| Crystal | System | Method | Remark | Result |
|---|---|---|---|---|
| complex of one oxygen vacancy and 2 hydrogen atoms near the interface of amorphous HfO2 on single-layer MoS2 | at a depth of 1.1 Å in amorphous HfO2 from interface 1 | r2SCAN+rVV10 | one site in one model; the passivant doesn't stay bonded at the defect; the defect moves or rebonds away from this site; this method missed its lab check | O-H bond length, charge state +4 0.974 Å; oxygen–hydrogen harmonic stretching wavenumber, charge state +4 3623 cm^-1; fundamental O-H stretch frequency (anharmonic), charge state +4 3438 cm^-1; harmonic O–D stretching frequency, charge state +4 2638 cm^-1; anharmonically corrected O-D stretch wavenumber for charge state +4 2539 cm^-1 |
| Si vacancy with 4 added H atoms near the Si4O5N2/Si(001) interface | depth in Si = 1.0 Å, relative to interface 1 | r²SCAN | one site in one model; this method missed its lab check | O-H bond length, charge state 0 0.978 Å; oxygen–hydrogen harmonic stretching wavenumber, charge state 0 3408 cm^-1; fundamental O-H stretch frequency (anharmonic), charge state 0 3100 cm^-1; harmonic O–D stretching frequency, charge state 0 2481 cm^-1; anharmonically corrected O-D stretch wavenumber for charge state 0 2319 cm^-1 |
| missing oxygen atom with 2 added hydrogen atoms near the interface of SiO2 with the polar faces of Al0.25Ga0.75N | 1.0 Å into the a-SiO2 layer from interface 1 with the (0001) metal face of Al0.25Ga0.75N | r²SCAN | one site in one model; this method missed its lab check | O-H bond length, charge state +2 0.975 Å; oxygen–hydrogen harmonic stretching wavenumber, charge state +2 3621 cm^-1; fundamental O-H stretch frequency (anharmonic), charge state +2 3439 cm^-1; harmonic O–D stretching frequency, charge state +2 2636 cm^-1; anharmonically corrected O-D stretch wavenumber for charge state +2 2539 cm^-1 |